Simulation summary

[r²SCAN] LiSr2O6I [R-3]: ε(0) = 15.1
[PBEsol] Ca5TeSe4 [Immm], at 0.5 GPa: ε(0) = 12.3
[PBEsol] NaScTe2 [P-3m1] (remark: doubtful): ε(0) = 20.0
[r²SCAN] cubic calcium hexafluorozirconate [Fm-3m], +1.6% biaxial strain in the (001) plane: ε(0) = 5.5
[r²SCAN] MgCu2SiS2TeSe [P1]: ε(0) = 9.4
[r²SCAN] PtN2 [Pa-3], +1.5% uniaxial strain along [001]: ε(0) = 20.2
[r²SCAN] Na2SrGeCl6 [R3]: ε(0) = 13.4
[PBEsol] In2AlGa3N6 [P1] (remark: doubtful): ε(0) = 11.5
[r²SCAN] Na3GaP2O8 [C2/m], on the lattice of Na3InP2O8: ε(0) = 13.6
[r²SCAN+D3(BJ)-ATM] BiSF [P6_3mc]: ε(0) = 31.9
[PBEsol] cesium hexachloroantimonate (CsSbCl6) [R-3], -2.4% biaxial strain in the (0001) plane: ε(0) = 6.4
[r²SCAN] ordered NaIn0.5Ga0.5Te2 [I-4]: ε(0) = 8.8
[PBEsol] LuInN2 [I4_1/amd] (remark: doubtful): ε(0) = 40.5
[r²SCAN] LiZrIrSn [F-43m]: ε(0) = 27.1
[r²SCAN] YSc3O6 [R-3]: ε(0) = 16.7
[PBEsol] K2SrSnTe4 [I-42m], +1.5% uniaxial strain along [100] (remark: doubtful): ε(0) = 11.7
[r²SCAN] La3YS6 [P3m1]: ε(0) = 19.1
[r²SCAN] CaY2O4 [Fd-3m]: ε(0) = 12.6
[r²SCAN] barium aluminum tantalate (Ba2AlTaO6) [Fm-3m], at 4 GPa: ε(0) = 21.3
[r²SCAN] Zn3MoO6 [R3]: ε(0) = 26.9
[PBEsol] Rb3NaAuICl2 [Pm]: ε(0) = 8.2
[PBEsol] CsZnP [P-6m2] (remark: doubtful): ε(0) = 12.7
[r²SCAN+D4] AlAsS4 [I-4]: ε(0) = 7.6
[r²SCAN+D4] NaLi2Lu3S6 [C2/m]: ε(0) = 16.9
[r²SCAN] ScAlPAs [R3m], -1% biaxial strain in the (11-20) plane: ε(0) = 11.3
[r²SCAN] Zn2AsBr [I-42d]: ε(0) = 13.6
[PBEsol] K2TlAsCl6 [R3]: ε(0) = 22.6
[PBEsol] Ga3BP3As [Amm2] (remark: doubtful): ε(0) = 13.1
[PBEsol] ordered Al0.5Ga0.5SbO4 [P2], -0.5% biaxial strain in the (001) plane: ε(0) = 12.5
[r²SCAN] ordered BaS0.2Se0.8 [Immm]: ε(0) = 12.7
[r²SCAN+D3(BJ)] Rb2NaTcO4 [I-4] (remark: doubtful): ε(0) = 7.7
[r²SCAN] Al4SiC4 [P6_3mc], +0.75% uniaxial strain along [11-20]: ε(0) = 14.6